DFT results

crystal, symmetry, functional, remark, result
monoclinic K3H2Br3, C2/m, r²SCAN+rVV10 shifted to the HSE06 gap, -, refractive index at 589 nm (at 22° from c) 1.57; refractive index at 589 nm (along b) 1.57; refractive index at 589 nm (at 34° from a) 1.59
cubic Pu3SnH, Pm-3m, DFT-r2SCAN, -, plasma frequency 1.84 eV; rms Fermi velocity 0.96 ×10⁵ m/s; resistivity times mean free path 27.5 ×10⁻¹⁶ Ω m²; spin polarisation of current -63 %
Tb2OS2, P21/c, DFT-HSE06, 4f levels left out, calculated band gap 3.49 eV
TlHIBr, R3m, r²SCAN+rVV10, -, mean Bader charge (Tl) 0.64 e; mean Bader charge (H) 0.23 e; mean Bader charge (I) -0.50 e; mean Bader charge (Br) -0.38 e
orthorhombic Ba2InAlO5, Imma, DFT-r2SCAN, -, distance to the next valence band 0.60 eV
monoclinic Y2AgZn2, C2/m, DFT-r2SCAN, -, elastic constant (C44) 33.2 GPa; elastic constant (C55) 21.4 GPa; elastic constant (C66) 28.3 GPa; elastic constant (C15) 1.5 GPa; elastic constant (C25) 5.1 GPa; elastic constant (C35) -0.1 GPa
tetragonal NH4AlCl4, I41/a, r²SCAN+rVV10, -, mean electron effective mass 0.44 m_e
C8H20Br2N2, P21/c, r²SCAN+rVV10, -, distance to the next valence band 0.00 eV
SrIn2S4, Cccm, r²SCAN+rVV10, -, electron density of states mass 0.32 m_e; effective density of conduction states at 300 K 4.6e+18 per cm³; distance to the next conduction band 0.86 eV; hole mass 1.1 m_e; hole density of states mass 2.2 m_e; effective density of valence states at 300 K 8.4e+19 per cm³
Cu2C5NH4SCl, Pc, r²SCAN + spin-orbit coupling, -, valence spin splitting 12 meV; conduction spin splitting 0.00 meV
tetragonal SrPtSn3, I4mm, DFT-r2SCAN, -, nearest neighbours (Pt–Sn) 2.60 Å; nearest neighbours (Sr–Sn) 3.55 Å
monoclinic Sc2Hf2Zr3, C2/m, DFT-r2SCAN, -, field gradient Vzz (Sc) -1.10 ×10²¹ V/m²; field gradient's asymmetry (Sc) 0.53; quadrupole coupling size (Sc) 5.85 MHz; highest NQR line (Sc) 1.22 MHz; field gradient Vzz (Hf) 15.0 ×10²¹ V/m²; field gradient's asymmetry (Hf) 0.83
YCuPb, P63mc, DFT-r2SCAN, -, plasma frequency 1.94 eV; rms Fermi velocity 5.17 ×10⁵ m/s; resistivity times mean free path 76.9 ×10⁻¹⁶ Ω m²; lowest plasma frequency 1.30 eV; highest plasma frequency 2.19 eV; resistivity times mean free path along best axis 62.9 ×10⁻¹⁶ Ω m²
rhombohedral Na6TiCl8, R-3m, r²SCAN+U, -, nearest neighbours (Ti–Cl) 2.59 Å; nearest neighbours (Na–Cl) 2.79 Å
CaCrNiAs2, I-4m2, DFT-r2SCAN, -, log moment slope with log volume 1.17; hydrostatic bulk modulus 67.2 GPa
orthorhombic ordered Ba0.5Sr0.5Ag2, Immm, DFT-r2SCAN, -, permittivity at 633 nm (ε1) -8.1; permittivity at 633 nm (ε2) 13
tetragonal Y4Bi2Sb, I-42d, r²SCAN+rVV10, -, states at the Fermi level per eV per atom of its element (Y 4d) 0.63; states at the Fermi level per eV per atom of its element (Bi 6s) 0.005; states at the Fermi level per eV per atom of its element (Bi 6p) 0.057; states at the Fermi level per eV per atom of its element (Sb 5s) 0.005; states at the Fermi level per eV per atom of its element (Sb 5p) 0.054
orthorhombic GeVF4, Pmn21, r²SCAN+U, -, density 4.00 g/cm³
hexagonal SrAlGe, P-6m2, DFT-r2SCAN, -, states at the Fermi level per eV per atom of its element (Sr 4d) 0.59; states at the Fermi level per eV per atom of its element (Al 3p) 0.28; states at the Fermi level per eV per atom of its element (Ge 4s) 0.032; states at the Fermi level per eV per atom of its element (Ge 4p) 0.17
cubic Fr2NaAmI6, Fm-3m, r²SCAN+rVV10, -, mean Bader charge (Fr) 0.86 e; mean Bader charge (Na) 0.86 e; mean Bader charge (Am) 1.71 e; mean Bader charge (I) -0.72 e
tetragonal Mn6CoPt, P4/mmm, DFT-r2SCAN, -, volume 13.5 Å³/atom
tetragonal YAg6Ga2, P4/mmm, DFT-r2SCAN, -, plasma frequency 5.59 eV; rms Fermi velocity 7.51 ×10⁵ m/s; resistivity times mean free path 12.4 ×10⁻¹⁶ Ω m²; lowest plasma frequency 5.54 eV; highest plasma frequency 5.69 eV; resistivity times mean free path along best axis 12.2 ×10⁻¹⁶ Ω m²
Y2RuGa3, R-3m, DFT-r2SCAN, -, colour CIELAB (L*) 76; colour CIELAB (a*) 3; colour CIELAB (b*) 4; colour CIELAB (C*) 5
triclinic C16H14ClNO3S, P1, r²SCAN+rVV10 shifted to the HSE06 gap, -, refractive index at 589 nm (at 28° from a) 1.56; refractive index at 589 nm (at 38° from b) 1.99; refractive index at 589 nm (at 33° from c) 2.35